{"formula": "a free-standing (001) film of 2 cation layers cut from monoclinic (P21/c) ZrO2", "case": "with 2 × (O replaced by 2 F) on each face per 27 Å² cell", "xc": "one-shot HSE06 on r²SCAN+rVV10 orbitals and geometries", "remark": "not checked against measurements", "surface energy σ (mean of both faces, relative to the crystal and free HF and H2O at 0 K) [J/m2]": -1.00, "energy with respect to the bulk monoclinic (P21/c) phase and isolated HF and H2O molecules at 0 K [meV per cation]": -834.8, "formation energy of the F-substituted slab from the clean slab and HF with loss of H2O, per O replaced by 2 F (negative if favourable) [eV]": -2.257, "ionization energy shift with respect to the bare film (referenced to the bulk band edge, average of both faces) [eV]": 2.48}
{"formula": "free-standing wurtzite (P6_3mc) ZnO(10-10) slab with 6 cation layers", "case": "2×1 supercell, 1 H2O adsorbed on each surface per 34 Å² cell", "xc": "PBEsol on r²SCAN+rVV10 geometries", "remark": "the same calculation in r2SCAN+rVV10 missed its lab check", "surface energy σ (mean of both faces, relative to the crystal and free H2O at 0 K) [J/m2]": 0.42, "average adsorption energy E_ads per H2O molecule, referenced to the clean slab (negative if favourable) [eV]": -1.220}
{"formula": "a free-standing (010) film of 6 cation layers cut from polar orthorhombic (Pca21) Hf0.5Zr0.5O2", "case": "polar axis c, Hf and Zr in alternate planes, with 2 × (O added as a peroxide) on each face per 27 Å² cell", "xc": "r²SCAN+rVV10", "remark": "not checked against measurements", "surface energy σ (mean of both faces, relative to the crystal and free O2 at 0 K) [J/m2]": 2.27, "E_form from bulk monoclinic P21/c and free molecular O2 at 0 K [meV per cation]": 666.7, "total energy of the corresponding bulk phase relative to the bulk m-phase (P21/c) [meV per cation]": 38.7, "energy change on O2 uptake by the bare film to form peroxide, per oxygen atom added (negative if favored) [eV]": 0.059, "absolute electrostatic potential energy difference between the vacuum regions on either side of the slab [eV]": 0.01, "ionization energy shift with respect to the bare film (referenced to the bulk band edge, average of both faces) [eV]": 1.69}
{"formula": "freestanding HfO2 membrane with (001) faces and 6 cation layers, derived from the monoclinic P21/c polymorph", "case": "2 HF adsorbed on each surface per 26 Å² cell", "xc": "LDA on r²SCAN+rVV10 geometries", "remark": "not checked against measurements", "surface energy σ (mean of both faces, relative to the crystal and free HF at 0 K) [J/m2]": -0.91, "E_form from bulk monoclinic P21/c and free molecular HF at 0 K [meV per cation]": -250.1, "average adsorption energy E_ads per HF molecule, referenced to the clean slab (negative if favourable) [eV]": -2.386}